DFT results

r2SCAN ΔSCF on r2SCAN+rVV10 geometries run on (101) surface of α-cristobalite SiO2 with a single-silanol density of 4.9 nm⁻², O atom (in C4H10AlO4; bonded to H and O; accepting an H bond from O, donating an H bond to O) of the adsorbed product of the step O-AlMe(OiPr)* + O3 → O-Al(OiPr)(CH2-OOOH)* (earlier: AlMe2(OiPr) monomer binds at O-H and loses Me as CH4), at a coverage of 0.61/nm² (remark: not checked against measurements; the product may have lower forms) finished: initial-state part of the O 1s XPS chemical shift relative to oxygen bonded to one neighboring oxygen in O3 vapor = -0.46 eV